Simulation summary

When Na2CuPS4 (I-4) is calculated with MS2, the calculated Eg is 2.53 eV. We ran HISS on RuIr2Ba (R3m, #160) and found that its calculated Eg is 0.00 eV.